Computed values

GGA-PBEsol gives a sheet of Hf2Zr2P4ICl3 a mixing energy relative to isostructural HfZrP2Cl2 and HfZrP2I2 sheets of 0.947 meV per atom.